We ran r2SCAN on ScZr2Fe (space group No. 62) and found that its magnitude of CQ(Zr) is 28.4 MHz, its highest nuclear quadrupole resonance frequency of zirconium is 8.06 MHz, its Vzz(Fe) is 4.18 ×10²¹ V/m² and its iron electric field gradient (EFG) asymmetry parameter is 0.96. When MgAlCrO4 spinel (space group No. 74) is calculated with r2SCAN+U, the magnitude of CQ(Al) is 2.43 MHz, the highest nuclear quadrupole resonance frequency of aluminum is 0.657 MHz, the Vzz(Cr) is -1.36 ×10²¹ V/m², the chromium electric field gradient (EFG) asymmetry parameter is 0.93, the magnitude of CQ(Cr) is 4.95 MHz and the highest nuclear quadrupole resonance frequency of chromium is 2.81 MHz. We ran r2SCAN on RbLiRe2O8 (space group C2/m) and found that its magnitude of CQ(Li) is 0.266 MHz, its highest nuclear quadrupole resonance frequency of lithium is 0.134 MHz, its Vzz(Re) is 7.66 ×10²¹ V/m², its rhenium electric field gradient (EFG) asymmetry parameter is 0.62, its magnitude of CQ(Re) is 359 MHz and its highest nuclear quadrupole resonance frequency of rhenium is 101 MHz. When MnPdIrO6 (space group P-31c) is calculated with r2SCAN+U, the magnitude of CQ(O) is 6.58 MHz and the highest nuclear quadrupole resonance frequency of oxygen is 1.93 MHz. When TiTa2Mo (space group No. 123) is calculated with r2SCAN, the magnitude of CQ(Ta) is 59.8 MHz, the highest nuclear quadrupole resonance frequency of tantalum is 12.8 MHz, the Vzz(Mo) is -0.93 ×10²¹ V/m², the molybdenum electric field gradient (EFG) asymmetry parameter is 0.00, the magnitude of CQ(Mo) is 0.494 MHz and the highest nuclear quadrupole resonance frequency of molybdenum is 0.148 MHz. When Ba2Ga3Bi2 (space group No. 12) is calculated with r2SCAN+rVV10, the magnitude of CQ(Bi) is 552 MHz and the highest nuclear quadrupole resonance frequency of bismuth is 89.4 MHz. When KCuMnS3 (space group P21/m) is calculated with r2SCAN, the magnitude of CQ(Cu) is 10.2 MHz, the highest nuclear quadrupole resonance frequency of copper is 5.81 MHz, the Vzz(Mn) is -1.10 ×10²¹ V/m², the manganese electric field gradient (EFG) asymmetry parameter is 0.71, the magnitude of CQ(Mn) is 8.75 MHz and the highest nuclear quadrupole resonance frequency of manganese is 2.43 MHz. When SrPd2Ag10 (space group Fmmm) is calculated with r2SCAN, the magnitude of CQ(Pd) is 88.4 MHz and the highest nuclear quadrupole resonance frequency of palladium is 23.9 MHz. When SrLa2InO (space group P4/mmm) is calculated with r2SCAN+rVV10, the magnitude of CQ(La) is 51.9 MHz, the highest nuclear quadrupole resonance frequency of lanthanum is 11.0 MHz, the Vzz(In) is 0.52 ×10²¹ V/m², the indium electric field gradient (EFG) asymmetry parameter is 0.00, the magnitude of CQ(In) is 9.74 MHz and the highest nuclear quadrupole resonance frequency of indium is 1.62 MHz. When La2HfFe9 (space group No. 166) is calculated with r2SCAN, the magnitude of CQ(Hf) is 1683 MHz and the highest nuclear quadrupole resonance frequency of hafnium is 361 MHz. When SrPt3Ge (space group No. 107) is calculated with r2SCAN, the magnitude of CQ(Ge) is 46.7 MHz and the highest nuclear quadrupole resonance frequency of germanium is 7.78 MHz. When K2NiRhF6 (space group No. 139) is calculated with r2SCAN+U, the magnitude of CQ(Ni) is 18.2 MHz, the highest nuclear quadrupole resonance frequency of nickel is 9.11 MHz, the Vzz(Rh) is -16.2 ×10²¹ V/m² and the rhodium electric field gradient (EFG) asymmetry parameter is 0.00. When TaNb2Pt3 (space group Pmma) is calculated with r2SCAN, the magnitude of CQ(Nb) is 10.1 MHz and the highest nuclear quadrupole resonance frequency of niobium is 1.60 MHz. When RaCd2Sb2 (space group No. 164) is calculated with r2SCAN+rVV10, the magnitude of CQ(Sb) is 67.9 MHz and the highest nuclear quadrupole resonance frequency of antimony is 20.4 MHz. We ran r2SCAN+U on CaCuO2 (space group No. 62) and found that its magnitude of CQ(Cu) is 72.2 MHz and its highest nuclear quadrupole resonance frequency of copper is 39.7 MHz. When Sr2N2S (space group C2/c) is calculated with r2SCAN, the magnitude of CQ(N) is 0.228 MHz, the highest nuclear quadrupole resonance frequency of nitrogen is 0.208 MHz, the Vzz(S) is -0.69 ×10²¹ V/m², the sulfur electric field gradient (EFG) asymmetry parameter is 0.88, the magnitude of CQ(S) is 1.16 MHz and the highest nuclear quadrupole resonance frequency of sulfur is 0.649 MHz. When Sc8Zn2In (space group No. 12) is calculated with r2SCAN, the magnitude of CQ(In) is 63.4 MHz and the highest nuclear quadrupole resonance frequency of indium is 10.5 MHz. When KNaSeO4 (space group No. 82) is calculated with r2SCAN, the magnitude of CQ(O) is 10.5 MHz and the highest nuclear quadrupole resonance frequency of oxygen is 3.14 MHz. We ran r2SCAN+rVV10 on MgGa2I8 (space group C2/m) and found that its magnitude of CQ(Ga) is 11.8 MHz and its highest nuclear quadrupole resonance frequency of gallium is 6.52 MHz. When Mg5ZnIn2 (space group No. 194) is calculated with r2SCAN, the magnitude of CQ(In) is 27.3 MHz and the highest nuclear quadrupole resonance frequency of indium is 4.55 MHz. We ran r2SCAN+rVV10 on In2BiSb (space group P-4m2) and found that its magnitude of CQ(Bi) is 11.3 MHz, its highest nuclear quadrupole resonance frequency of bismuth is 1.88 MHz, its Vzz(Sb) is -0.64 ×10²¹ V/m², its antimony electric field gradient (EFG) asymmetry parameter is 0.00, its magnitude of CQ(Sb) is 8.39 MHz and its highest nuclear quadrupole resonance frequency of antimony is 2.52 MHz. When NbVRu (space group No. 129) is calculated with r2SCAN, the magnitude of CQ(V) is 1.12 MHz, the highest nuclear quadrupole resonance frequency of vanadium is 0.239 MHz, the Vzz(Ru) is 0.10 ×10²¹ V/m², the ruthenium electric field gradient (EFG) asymmetry parameter is 0.00, the magnitude of CQ(Ru) is 1.12 MHz and the highest nuclear quadrupole resonance frequency of ruthenium is 0.336 MHz. When Ca2LaSb2 (space group P-3m1) is calculated with r2SCAN+rVV10, the magnitude of CQ(Ca) is 0.281 MHz, the highest nuclear quadrupole resonance frequency of calcium is 0.060 MHz, the Vzz(Sb) is 2.89 ×10²¹ V/m², the antimony electric field gradient (EFG) asymmetry parameter is 0.00, the magnitude of CQ(Sb) is 38.0 MHz and the highest nuclear quadrupole resonance frequency of antimony is 11.4 MHz. We ran r2SCAN+rVV10 on Cs2CuNbS4 (space group No. 70) and found that its magnitude of CQ(Cu) is 7.70 MHz, its highest nuclear quadrupole resonance frequency of copper is 3.87 MHz, its Vzz(Nb) is -5.65 ×10²¹ V/m², its niobium electric field gradient (EFG) asymmetry parameter is 0.38, its magnitude of CQ(Nb) is 43.8 MHz and its highest nuclear quadrupole resonance frequency of niobium is 7.20 MHz. When Cu2HfGa (space group No. 194) is calculated with r2SCAN, the magnitude of CQ(Hf) is 371 MHz, the highest nuclear quadrupole resonance frequency of hafnium is 79.4 MHz, the Vzz(Ga) is 6.63 ×10²¹ V/m², the gallium electric field gradient (EFG) asymmetry parameter is 0.00, the magnitude of CQ(Ga) is 27.4 MHz and the highest nuclear quadrupole resonance frequency of gallium is 13.7 MHz. When Ni7SbAs2 (space group I4/mmm) is calculated with r2SCAN, the magnitude of CQ(As) is 24.7 MHz and the highest nuclear quadrupole resonance frequency of arsenic is 12.4 MHz. We ran r2SCAN+rVV10 on Cs2K5O2Br3 (space group No. 139) and found that its magnitude of CQ(O) is 0.288 MHz and its highest nuclear quadrupole resonance frequency of oxygen is 0.086 MHz. When Sr3Mg2Cu2Sb4 (space group No. 164) is calculated with r2SCAN+rVV10, the magnitude of CQ(Cu) is 38.5 MHz and the highest nuclear quadrupole resonance frequency of copper is 19.2 MHz. When La2NiPd3Sb4 (space group P-4m2) is calculated with r2SCAN, the magnitude of CQ(Ni) is 1.68 MHz and the highest nuclear quadrupole resonance frequency of nickel is 0.839 MHz. When CaCoTeO5 (space group No. 15) is calculated with r2SCAN+U, the magnitude of CQ(Co) is 45.7 MHz, the highest nuclear quadrupole resonance frequency of cobalt is 9.60 MHz, the Vzz(Te) is 17.8 ×10²¹ V/m² and the tellurium electric field gradient (EFG) asymmetry parameter is 0.46. We ran r2SCAN+U on InTi2(PO4)3 (space group R-3c) and found that its magnitude of CQ(Ti) is 6.04 MHz, its highest nuclear quadrupole resonance frequency of titanium is 1.29 MHz, its Vzz(P) is -0.62 ×10²¹ V/m² and its phosphorus electric field gradient (EFG) asymmetry parameter is 0.91. We ran r2SCAN+U on double perovskite La2CoTiO6 and found that its magnitude of CQ(Co) is 106 MHz, its highest nuclear quadrupole resonance frequency of cobalt is 22.5 MHz, its Vzz(Ti) is -0.55 ×10²¹ V/m², its titanium electric field gradient (EFG) asymmetry parameter is 0.89, its magnitude of CQ(Ti) is 3.29 MHz and its highest nuclear quadrupole resonance frequency of titanium is 0.646 MHz.